Calculated properties

## Li3TbBi2 (space group P-3m1)
DFT-LDA results
average DOS within approximately ±0.2 eV of the Fermi level: 2.848 states/eV per atom
electron spin polarization in an energy window around EF: -97.09 %
largest single-site spin moment (m_max): 5.760 μ_B

## Ag4CuSi (space group P4/mmm)
hybrid DFT (HSE06) results
average DOS within approximately ±0.2 eV of the Fermi level: 0.263 states/eV per atom

## Sn2Se (space group P63/mmc)
r2SCAN+SOC results
average DOS within approximately ±0.2 eV of the Fermi level: 0.422 states/eV per atom

## Zr4CdSiC2 (space group P-6m2), fixed Zr4InSiC2 cell
DFT (PBEsol) results
average DOS within approximately ±0.2 eV of the Fermi level: 0.530 states/eV per atom

## Y2TiNbGe2 (space group P-4m2)
r2SCAN+D3(BJ) results
average DOS within approximately ±0.2 eV of the Fermi level: 0.570 states/eV per atom
electron spin polarization in an energy window around EF: 41.25 %
largest single-site spin moment (m_max): 0.191 μ_B

## NbRu2Al (space group Fm-3m), biaxial ε∥ = +0.5%, (001) plane
MS0 results
average DOS within approximately ±0.2 eV of the Fermi level: 0.034 states/eV per atom
strain energy Es: 0.992 meV/atom
mean biaxial stress (tension positive): 2.459 GPa

## InB3Sb2As2 (space group Amm2), biaxial ε∥ = -3%, (001) plane
r2SCAN+D3(BJ)-ATM results
average DOS within approximately ±0.2 eV of the Fermi level: 0.182 states/eV per atom
strain energy Es: 17.75 meV/atom
mean biaxial stress (tension positive): -5.202 GPa

## MnCo (space group Pmma), at 2 GPa
DFT (r2SCAN) results
average DOS within approximately ±0.2 eV of the Fermi level: 0.819 states/eV per atom
mean magnitude of the group velocity on the Fermi surface: 3.158 10⁵ m/s

## Sr5Ga (space group P4/mmm)
DFT (r2SCAN) results
average DOS within approximately ±0.2 eV of the Fermi level: 1.022 states/eV per atom
direction-averaged Drude plasma frequency: 2.446 eV
basal-plane Drude plasma energy ħω_p: 2.493 eV
c-axis Drude plasma frequency: 2.347 eV
orientation-averaged ρλ product: 33.95 10⁻¹⁶ Ω m²
basal-plane ρλ: 34.40 10⁻¹⁶ Ω m²

## Hf2ZrVN4 (space group Pmm2), fixed Hf2ZrTaN4 cell
r2SCAN+SOC results
average DOS within approximately ±0.2 eV of the Fermi level: 0.462 states/eV per atom

## ScAg2Si2 (space group I4/mmm)
WC results
average DOS within approximately ±0.2 eV of the Fermi level: 0.285 states/eV per atom

## ReFe4 (space group I4/mmm)
TM results
average DOS within approximately ±0.2 eV of the Fermi level: 0.647 states/eV per atom
electron spin polarization in an energy window around EF: 4.34 %
largest single-site spin moment (m_max): 2.453 μ_B

## TiTaNb (space group I4mm)
DFT (PBEsol) results
average DOS within approximately ±0.2 eV of the Fermi level: 1.792 states/eV per atom
mean magnitude of the group velocity on the Fermi surface: 3.237 10⁵ m/s
direction-averaged Drude plasma frequency: 6.239 eV
basal-plane Drude plasma energy ħω_p: 6.736 eV
c-axis Drude plasma frequency: 5.102 eV
orientation-averaged ρλ product: 4.977 10⁻¹⁶ Ω m²

## NbWSSe3 (space group P3m1), biaxial ε∥ = -0.8%, (0001) plane
r2SCAN+D3(BJ) results
average DOS within approximately ±0.2 eV of the Fermi level: 0.495 states/eV per atom
strain energy Es: 2.025 meV/atom
mean biaxial stress (tension positive): -1.910 GPa

## Ag3Sb (space group Pmmn), +2.25% equibiaxial strain in (010), other strain components zero
hybrid DFT (HSE06) results
average DOS within approximately ±0.2 eV of the Fermi level: 0.146 states/eV per atom
strain energy Es: 9.792 meV/atom
mean biaxial stress (tension positive): 3.283 GPa

## SrLaAg2Bi2 (space group P-3m1)
hybrid DFT (HSE06) results
average DOS within approximately ±0.2 eV of the Fermi level: 0.365 states/eV per atom
Voigt–Reuss–Hill shear modulus: 23.68 GPa
polycrystalline Young's modulus (Hill): 60.41 GPa
single-crystal elastic constant C11: 92.99 GPa
single-crystal elastic constant C12: 34.05 GPa
single-crystal elastic constant C13: 31.74 GPa

## Zr2AlC (space group R3m), fixed Ti2AlC cell
DFT (PBEsol) results
average DOS within approximately ±0.2 eV of the Fermi level: 0.687 states/eV per atom
mean magnitude of the group velocity on the Fermi surface: 3.175 10⁵ m/s

## vanadium diphosphide (VP2) (space group C2/m), +1.6% [001] uniaxial strain
DFT (PBEsol) results
average DOS within approximately ±0.2 eV of the Fermi level: 0.202 states/eV per atom
strain energy Es: 3.450 meV/atom
uniaxial stress σ (positive in tension): 5.059 GPa

## TaZrCGe (space group P-6m2)
rev-vdW-DF2 results
average DOS within approximately ±0.2 eV of the Fermi level: 0.541 states/eV per atom

## CaIrN (space group P42/mmc)
DFT (r2SCAN) results
average DOS within approximately ±0.2 eV of the Fermi level: 0.389 states/eV per atom

## LaV2CoIr (space group Cmcm)
r2SCAN+rVV10 results
average DOS within approximately ±0.2 eV of the Fermi level: 0.731 states/eV per atom

## Fe2Ni2Al (space group R-3m)
DFT (PBEsol) results
average DOS within approximately ±0.2 eV of the Fermi level: 1.045 states/eV per atom
electron spin polarization in an energy window around EF: -54.65 %
largest single-site spin moment (m_max): 2.397 μ_B

## LaRh2Zn3 (space group P6/mmm)
sX-LDA results
average DOS within approximately ±0.2 eV of the Fermi level: 0.376 states/eV per atom

## face-centered tetragonal indium metal
rSCAN results
remark: doubtful: the k-mesh, or the interpolation on it, may be too coarse
average DOS within approximately ±0.2 eV of the Fermi level: 0.414 states/eV per atom

## ZrPdSn (space group P63mc)
DFT (r2SCAN) results
average DOS within approximately ±0.2 eV of the Fermi level: 0.246 states/eV per atom
basal-plane Drude plasma energy ħω_p: 1.895 eV
orientation-averaged ρλ product: 65.81 10⁻¹⁶ Ω m²
basal-plane ρλ: 63.08 10⁻¹⁶ Ω m²

## Nb2BSb (space group P63/mmc), fixed Nb2BAs cell
HISS results
average DOS within approximately ±0.2 eV of the Fermi level: 0.220 states/eV per atom

## ZrV2N (space group P4/nmm), on the lattice of ZrTa2N
MS-B86bl results
average DOS within approximately ±0.2 eV of the Fermi level: 0.932 states/eV per atom

## V4Cr (space group R-3m), +1.5% shear strain between [11-20] and [0001]
DFT-LDA results
average DOS within approximately ±0.2 eV of the Fermi level: 1.394 states/eV per atom

## SrCuAsF (space group P4/nmm), +2.25% shear strain between [100] and [001]
DFT (PBEsol) results
average DOS within approximately ±0.2 eV of the Fermi level: 0.364 states/eV per atom
strain energy Es: 1.149 meV/atom
shear stress σs: 0.936 GPa

## MoSnSSe3 (space group P3m1)
r2SCAN-L results
average DOS within approximately ±0.2 eV of the Fermi level: 0.345 states/eV per atom

## TiGaB (space group P-6m2), biaxial ε∥ = -1%, (0001) plane
DFT-LDA results
average DOS within approximately ±0.2 eV of the Fermi level: 0.154 states/eV per atom
mean magnitude of the group velocity on the Fermi surface: 2.995 10⁵ m/s
strain energy Es: 3.459 meV/atom
mean biaxial stress (tension positive): -4.979 GPa

## gallium monoarsenide (GaAs) (space group P63/mmc)
hybrid DFT (HSE06) results
average DOS within approximately ±0.2 eV of the Fermi level: 0.330 states/eV per atom